amorphous InGaZnO4 with 6.9 OH groups/nm², Al atom (in AlClHO; bonded to O and Cl, and to 2 O of the surface) of the adsorbed product of the step O-AlCl2* + H2O → O-AlCl(OH)* + HCl (earlier: AlCl3 monomer binds at O-H and loses Cl as HCl), adsorbate coverage of 0.86 per nm² by r2SCAN+rVV10 (remark: one small patch, and a learned potential made the glass; the surface is metastable, as it has a lower form; the product may have lower forms) → Al–O bond length 1.79 Å, Al–Cl bond length 2.11 Å, shortest Al(adsorbate)–O(surface) bond length 1.73 Å, longest Al–O bond length to the surface 1.80 Å, vertical distance above the highest heavy atom of the adsorbate-free surface 0.6 Å